crystal & symmetry & method & remark & highest Γ phonon frequency (with NAC) [1/cm] \\
\hline
1T-PtS$_{2}$ & P$\bar{3}$m1 & HSEsol & - & 355 \\
Al2W3O12 & Pbcn & HSE & - & 1080 \\
AlB2-type MgB$_{2}$ & - & DFT-LDA & the same as without the splitting, since it is a metal in LDA & 708 \\
Ag$_{2}$WO$_{4}$ & Pnn2 & r2SCAN+D3 & - & 897 \\